Computed values

| Compound | Method | Minimum bond length from adsorbed-species carbon to surface silicon [Å] | Minimum bond length from adsorbed-species carbon to surface nickel [Å] | Minimum bond length from adsorbed-species nitrogen to surface silicon [Å] | d(C–H) in the adsorbate [Å] | Maximum C–C bond distance in the adsorbate [Å] | d(C–N) in the adsorbate [Å] |
|---|---|---|---|---|---|---|---|
| CH$_3$C(CH)N on the Ni/Si-terminated NiSi(010) surface (b < a < c setting) | rev-vdW-DF2 | 1.89 | 2.17 | 1.79 | 1.10 | 1.51 | 1.39 |